formula & space group & case & functional & remark & relative energy taking the R32 atomic ordering with 75% unlike-species pairs as zero [meV/atom] \\
\hline
AlGaO$_3$ & R$\bar{3}$ & R-3 order with 38% unlike pairs & LDA & doubtful: it includes the strain energy of another functional's geometry & -4.015 \\